r2SCAN+rVV10 gives the etch step (*O)3Si(CH3) + HCl(g) → (*O)3SiCl + CH4(g) (HCl replacing CH3) on hydroxylated α-cristobalite SiO₂(101) (4.9 OH/nm², single silanols) (1.63 nm² cell) (remark: this method missed its lab check on barriers) an activation energy from the adsorbed state of 1.94 eV, a transition-state energy minus the sum of the isolated reactant energies of 1.54 eV and a transition-state energy relative to the adsorbed products of 2.54 eV. r2SCAN+rVV10 predicts that the reaction O-H* + SiH3(NiPr2) → O-SiH3* + HNiPr2 (first ligand exchange) on Si(100)-(2×1), with one OH and one H on each dimer, and every OH on the same side of the row (1.18 nm² cell) (remark: this method missed its lab check on barriers) has an activation energy from the adsorbed state of 0.39 eV, an energy of the activated complex with the isolated reactants taken as zero of -0.35 eV, a transition-state energy relative to the adsorbed products of 0.78 eV and an overall Ea (max. rise from any state to a later state, incl. desorption) of 0.39 eV.